| Crystal | Symmetry | System | Method | Remark | Density of states within about 0.4 eV of the Fermi level [states/eV per atom] |
|---|---|---|---|---|---|
| ScSbSeTe2 | R3m | I substituting for Te (next to 3 Sc), 1 in 14 | PBE+D3(BJ) | doubtful | 0.174 |
| Ti3MoAl8 | Imm2 | - | DFT (LDA) | - | 0.558 |
| niobium digermanide (NbGe₂) | P3₂12 | point defect Nb_Ge (q = 0), 27 atoms per supercell | WC | - | 0.387 |
| Ag3Zn3Sn2 | Pm | under -0.5% of biaxial strain in the (010) plane (on the ordered crystal's own axes) | DFT-PBEsol | - | 0.302 |